| compound | space group | method | field gradient Vzz (Cs) [×10²¹ V/m²] | field gradient's asymmetry (Cs) | quadrupole coupling size (Cs) [MHz] | highest NQR line (Cs) [MHz] | field gradient Vzz (Tl) [×10²¹ V/m²] | field gradient's asymmetry (Tl) |
|---|---|---|---|---|---|---|---|---|
| Cs2TlGa3F12 | R-3m | r2SCAN | -5.28 | 0.00 | 0.438 | 0.094 | 4.03 | 0.00 |